First-principles data

At the DFT (r2SCAN) level, Mo$_2$V$_5$Ti in I4/mmm shows a mean density of states in a window of roughly ±0.2 eV centred on E$_F$ of 1.503 states/eV per atom. At the v2-sregTM level, Ni$_6$FeGe in P4/mmm (+1.6% uniaxial strain along [001]) shows a mean density of states in a window of roughly ±0.2 eV centred on E$_F$ of 0.656 states/eV per atom, a spin polarization P close to the Fermi level of -51.61 % and a largest single-site spin moment (m$_{max}$) of 2.992 μB. According to DFT (LDA), Pd$_7$Mo in I4/mmm (-2.25% biaxial strain in the (100) plane) has a mean density of states in a window of roughly ±0.2 eV centred on E$_F$ of 0.941 states/eV per atom. According to DFT (PBEsol), Al$_3$Rh$_5$ in Cmmm has a mean density of states in a window of roughly ±0.2 eV centred on E$_F$ of 0.627 states/eV per atom.